Computed values

Mo(CO)6 adsorbed on a full inhibitor layer of butanal (bound by butanal → C4H8O*; 0.9 per nm²) on non-crystalline Si$_3$N$_4$ with 4.3 surface NH$_2$ and 4.3 surface NH per square nanometer (cell footprint 1.16 nm²) was studied in r2SCAN+rVV10 (remark: one patch of a glass that a learned potential made; the slab has a lower form), where its shortest O–H distance between the molecule and the surface (O in the molecule, H in the surface) equals 2.31 Å, its precursor Mo height relative to the top of the undisturbed layer (highest heavy atom) equals -1.5 Å and its net molecular charge in the adsorbed state (Bader partitioning) equals -0.03 e.